Calculated properties

Compound, Symmetry, Case, Method, Result
triclinic Au₃Ge₂, "P1̄, no. 2", "(010) facet, 10.5 Å film", GGA-PBEsol, average nearest-neighbor distance 2.563 Å; film thickness measured between the outermost atomic centers 8.709 Å; minimum atomic pair distance r_min 2.515 Å
monoclinic IPtSr₂, "P2₁/m, no. 11", "(010) facet, 8.9 Å film", r²SCAN, average nearest-neighbor distance 3.043 Å; film thickness measured between the outermost atomic centers 7.061 Å; minimum atomic pair distance r_min 2.760 Å
1T-CS₂Ta₂, -, "sheet, 2 layers", r2SCAN+D3(BJ), average nearest-neighbor distance 2.328 Å; geometric thickness (center to center of the outermost atoms) 14.16 Å; average layer-to-layer distance 8.586 Å
tetragonal SnZr₈, "I4/mmm, no. 139", "(110) facet, 20.4 Å film", r²SCAN, average nearest-neighbor distance 3.110 Å; film thickness measured between the outermost atomic centers 18.16 Å; minimum atomic pair distance r_min 3.043 Å
tetragonal PtRh₃, "I4/mmm, no. 139", "(100) facet, 7.6 Å film", r²SCAN, average nearest-neighbor distance 2.654 Å; film thickness measured between the outermost atomic centers 5.686 Å; minimum atomic pair distance r_min 2.639 Å
trigonal AgCu₂, "P3₁12, no. 151", "(0001) facet, 13.0 Å film", r²SCAN, average nearest-neighbor distance 2.582 Å; film thickness measured between the outermost atomic centers 11.13 Å; minimum atomic pair distance r_min 2.535 Å
rhombohedral AgCo₂Cu, "R3m, no. 160", "(112̄0) facet, 6.5 Å film", r²SCAN, average nearest-neighbor distance 2.424 Å; film thickness measured between the outermost atomic centers 5.863 Å; minimum atomic pair distance r_min 2.276 Å
monoclinic Be₂SSe₄Zn₃, "Cm, no. 8", "(010) facet, 3.8 Å film", HSE, average nearest-neighbor distance 2.172 Å; film thickness measured between the outermost atomic centers 2.490 Å; minimum atomic pair distance r_min 1.993 Å
cubic B₁₂Pu, "Fm3̄m, no. 225", "(001) facet, 11.1 Å film", GGA-PBEsol, average nearest-neighbor distance 1.754 Å; film thickness measured between the outermost atomic centers 9.692 Å; minimum atomic pair distance r_min 1.635 Å
tetragonal BiMgRb, "P4/nmm, no. 129", "(100) facet, 12.4 Å film", HSE, average nearest-neighbor distance 3.187 Å; film thickness measured between the outermost atomic centers 10.29 Å; minimum atomic pair distance r_min 2.842 Å
rhombohedral Cl₆Cu₂Mo, "R3̄, no. 148", "sheet, 2 layers", r2SCAN+D3(BJ), average nearest-neighbor distance 2.232 Å; geometric thickness (center to center of the outermost atoms) 8.699 Å; average layer-to-layer distance 5.805 Å
HfZr5In4, P4/mmm, "(110) surface, 8.8 Å film", r²SCAN, average nearest-neighbor distance 3.079 Å; film thickness measured between the outermost atomic centers 6.926 Å; minimum atomic pair distance r_min 3.001 Å
trigonal Al₆Cu₃Rh, "P3m1, no. 156", "(112̄0) facet, 8.3 Å film", r²SCAN, average nearest-neighbor distance 2.451 Å; film thickness measured between the outermost atomic centers 6.349 Å; minimum atomic pair distance r_min 2.392 Å
trigonal Cu₂MgSrZn₂, "P3̄m1, no. 164", "(112̄0) facet, 8.6 Å film", r²SCAN, average nearest-neighbor distance 2.631 Å; film thickness measured between the outermost atomic centers 6.473 Å; minimum atomic pair distance r_min 2.414 Å
monoclinic Al₂Ni, "C2/m, no. 12", "(100) facet, 12.8 Å film", r²SCAN, average nearest-neighbor distance 2.486 Å; film thickness measured between the outermost atomic centers 11.16 Å; minimum atomic pair distance r_min 2.424 Å
SrOsO3, C2/m, "(001) surface, 4.1 Å film", r²SCAN, average nearest-neighbor distance 1.954 Å; film thickness measured between the outermost atomic centers 2.594 Å; minimum atomic pair distance r_min 1.787 Å
orthorhombic BaS₃V, -, "(010) facet, 11.4 Å film", GGA-PBEsol, average nearest-neighbor distance 2.424 Å; film thickness measured between the outermost atomic centers 9.630 Å; minimum atomic pair distance r_min 2.189 Å
rhombohedral BiCuS₂, "R3̄m, no. 166", "(112̄0) facet, 8.3 Å film", HSE, average nearest-neighbor distance 2.251 Å; film thickness measured between the outermost atomic centers 6.260 Å; minimum atomic pair distance r_min 2.145 Å
monoclinic Fe₂Hf₃Si₄, "C2/m, no. 12", "(010) facet, 7.8 Å film", r²SCAN, average nearest-neighbor distance 2.425 Å; film thickness measured between the outermost atomic centers 6.215 Å; minimum atomic pair distance r_min 2.259 Å
MgScRhPd, F-43m, "(110) surface, 8.9 Å film", r²SCAN, average nearest-neighbor distance 2.674 Å; film thickness measured between the outermost atomic centers 7.141 Å; minimum atomic pair distance r_min 2.586 Å
Ti5Zn4Al, P4/mmm, "(110) surface, 4.0 Å film", GGA-PBEsol, average nearest-neighbor distance 2.652 Å; film thickness measured between the outermost atomic centers 1.977 Å; minimum atomic pair distance r_min 2.640 Å
tetragonal Ag₅Cu₃, "I4mm, no. 107", "(100) facet, 7.9 Å film", r²SCAN, average nearest-neighbor distance 2.588 Å; film thickness measured between the outermost atomic centers 6.221 Å; minimum atomic pair distance r_min 2.422 Å
YScMn2CSi2, Cm, "(010) surface, 5.5 Å film", r²SCAN, average nearest-neighbor distance 2.167 Å; film thickness measured between the outermost atomic centers 3.976 Å; minimum atomic pair distance r_min 1.823 Å
monoclinic Cd₂HgTe₃, "Cc, no. 9", "(010) facet, 6.9 Å film", HSE, average nearest-neighbor distance 2.784 Å; film thickness measured between the outermost atomic centers 4.977 Å; minimum atomic pair distance r_min 2.764 Å
BaMgAuZn, R3m, "(11-20) surface, 7.0 Å film", r²SCAN, average nearest-neighbor distance 2.835 Å; film thickness measured between the outermost atomic centers 4.926 Å; minimum atomic pair distance r_min 2.590 Å
monoclinic Cu₅Ni₆Ta, "P2/m, no. 10", "(001) facet, 18.4 Å film", r²SCAN, average nearest-neighbor distance 2.459 Å; film thickness measured between the outermost atomic centers 16.50 Å; minimum atomic pair distance r_min 2.431 Å
tetragonal CuGaO₃SSr₂, "P4/nmm, no. 129", "(100) facet, 7.7 Å film", r²SCAN, average nearest-neighbor distance 2.129 Å; film thickness measured between the outermost atomic centers 6.438 Å; minimum atomic pair distance r_min 1.821 Å
barite-type ClO₄Tl, -, "(010) facet, 8.6 Å film", HSE, average nearest-neighbor distance 1.681 Å; film thickness measured between the outermost atomic centers 8.173 Å; minimum atomic pair distance r_min 1.422 Å
FrSnAs, P63mc, "(10-10) surface, 3.7 Å film", r²SCAN, average nearest-neighbor distance 2.931 Å; film thickness measured between the outermost atomic centers 3.205 Å; minimum atomic pair distance r_min 2.631 Å
monoclinic AsMo₂S₂, "P2₁/m, no. 11", "(010) facet, 4.7 Å film", r²SCAN, average nearest-neighbor distance 2.346 Å; film thickness measured between the outermost atomic centers 4.198 Å; minimum atomic pair distance r_min 2.281 Å
pyrite LiO₂, -, "(001) facet, 12.0 Å film", r²SCAN, average nearest-neighbor distance 1.552 Å; film thickness measured between the outermost atomic centers 9.593 Å; minimum atomic pair distance r_min 1.306 Å
rhombohedral Co₂CuNi, "R3m, no. 160", "(112̄0) facet, 4.9 Å film", GGA-PBEsol, average nearest-neighbor distance 2.363 Å; film thickness measured between the outermost atomic centers 3.659 Å; minimum atomic pair distance r_min 2.318 Å